DFT results

crystal, symmetry, case, functional, remark, result
La2Ir2Al, Cmce, (010) surface, RPBE, -, E_ad of N using RPBE -1.05 eV
ThCr2Si2-type Ir2TbSi2, -, (001) face, RPBE, -, E_ad of N using RPBE -1.13 eV; E_ad of O using RPBE -1.65 eV; difference in energy of adsorption (N minus O) at the GGA-RPBE level 0.51 eV
Ni2FeP, "I-4, No. 82", (110) face, RPBE, -, E_ad of N using RPBE 1.13 eV; E_ad of O using RPBE 1.20 eV; difference in energy of adsorption (N minus O) at the GGA-RPBE level -0.07 eV
PtHo, "Pnma, No. 62", (210) face, RPBE, -, E_ad of N using RPBE 0.04 eV
TbNi2P2, I4/mmm, (103) surface, RPBE, -, E_ad of N using RPBE -0.10 eV; E_ad of O using RPBE -0.73 eV; difference in energy of adsorption (N minus O) at the GGA-RPBE level 0.63 eV
RuNiP, "F-43m, No. 216", (111) face, RPBE, -, E_ad of N using RPBE 0.71 eV; E_ad of O using RPBE 0.89 eV; difference in energy of adsorption (N minus O) at the GGA-RPBE level -0.18 eV
Fe4SrKP4, "Cmmm, No. 65", (001) face, RPBE, -, E_ad of N using RPBE -1.55 eV
GaNiCe, "Pnma, No. 62", (101) face, RPBE, -, E_ad of N using RPBE -1.37 eV
GaPdLaCa, "Amm2, No. 38", (001) face, RPBE, -, E_ad of N using RPBE -1.45 eV
ZnNi2La2, "Immm, No. 71", (011) face, RPBE, -, E_ad of N using RPBE -1.71 eV
Ni12Co11B6, "Fm-3m, No. 225", (111) face, RPBE, -, E_ad of N using RPBE -0.10 eV; E_ad of O using RPBE -0.46 eV; difference in energy of adsorption (N minus O) at the GGA-RPBE level 0.37 eV
L12 Ir3Ti, -, (111) face, RPBE, -, E_ad of N using RPBE -0.67 eV; E_ad of O using RPBE -0.31 eV; difference in energy of adsorption (N minus O) at the GGA-RPBE level -0.36 eV
Al2PdY, "Cmcm, No. 63", (010) face, RPBE, -, E_ad of N using RPBE -1.57 eV
NiNp2C2, "I4/mmm, No. 139", (110) face, RPBE, -, E_ad of N using RPBE -0.85 eV
Co3DyB2, "P6/mmm, No. 191", (10-10) face, RPBE, -, E_ad of N using RPBE -1.34 eV
Ru5V2TiGe2, "P4/nmm, No. 129", (001) face, RPBE, -, E_ad of N using RPBE 0.00 eV
GaRhLa2, "Amm2, No. 38", (001) face, RPBE, relaxed again to a c axis 11% longer than its try's, E_ad of N using RPBE -1.24 eV
Al2CuCa, "Cmcm, No. 63", (010) face, RPBE, -, E_ad of N using RPBE -0.59 eV
Os2IrB2, I4/mmm, (103) surface, RPBE, -, E_ad of N using RPBE 0.11 eV; E_ad of O using RPBE -0.37 eV; difference in energy of adsorption (N minus O) at the GGA-RPBE level 0.48 eV
ThCoSn, Pnma, (210) surface, RPBE, -, E_ad of N using RPBE -1.79 eV
PtGdGe, "Pnma, No. 62", (010) face, RPBE, -, E_ad of N using RPBE -0.38 eV
Y2Ru2Al, Immm, (001) surface, RPBE, -, E_ad of N using RPBE -1.19 eV; DFT-RPBE CO adsorption energy -1.92 eV; difference in adsorption energy (N minus CO) calculated with the RPBE functional 0.73 eV
NiReP, "P-62m, No. 189", (11-21) face, RPBE, -, E_ad of N using RPBE -0.73 eV; E_ad of O using RPBE -0.30 eV; difference in energy of adsorption (N minus O) at the GGA-RPBE level -0.43 eV
Y2Ir2Al, C2/c, (11-1) surface, RPBE, -, E_ad of N using RPBE -0.73 eV
RuTbSi, "P4/nmm, No. 129", (001) face, RPBE, -, E_ad of N using RPBE -0.97 eV
SrSi, "Pnma, No. 62", (101) face, RPBE, -, E_ad of N using RPBE -0.98 eV
RuNbP, "Pnma, No. 62", (210) face, RPBE, -, E_ad of N using RPBE -0.58 eV
Mo2Sm2C3, "C2/m, No. 12", (20-1) face, RPBE, -, E_ad of N using RPBE -0.32 eV
Ru3ZrC, "Pm-3m, No. 221", (100) face, RPBE, -, E_ad of N using RPBE -1.49 eV
Ir2Rh3CoP3, "P4/nmm, No. 129", (001) face, RPBE, -, E_ad of N using RPBE 0.15 eV
ReMnRh2, P4/mmm, (001) surface, RPBE, -, E_ad of N using RPBE -1.20 eV; E_ad of O using RPBE -0.92 eV; difference in energy of adsorption (N minus O) at the GGA-RPBE level -0.28 eV
Zn2Cu3Sr, "P6/mmm, No. 191", (10-10) face, RPBE, relaxed again to a volume 8% larger than its try's, E_ad of N using RPBE 0.15 eV